{"compound": "O vacancy decorated with 2 H atoms in the interfacial region of orthorhombic HfO2(100) on amorphous SiO2", "system": "0.3 Å from interface 1, on the orthorhombic HfO2 side", "method": "HSE06 hybrid DFT", "remark": "one site in one model; this method missed its lab check", "Fermi energy, from the orthorhombic HfO2 VBM, at which charge states +2 and 0 are equally stable [eV]": 3.85}
{"compound": "SiO2 on Si(111)", "system": "Si dangling bond (backed by two O and one Si) (charge +1; 1.2 Å into the amorphous SiO2 from the interface; nearest its centre are Si at 0.0 Å, O at 1.6 Å and O at 1.6 Å) in a stack", "method": "PBEsol on HSE06 geometries", "remark": "atoms' shifts narrowly missed their lab check; one small model of the interface", "defect-induced initial-state ΔEB(O 1s) for one atom at a distance of 3.9 Å from the defect center [eV]": 0.59, "defect-induced initial-state ΔEB(Si 2p) for one atom at a distance of 4.0 Å from the defect center [eV]": 0.43, "defect-induced initial-state ΔEB(O 1s) for one atom at a distance of 4.1 Å from the defect center [eV]": 0.60}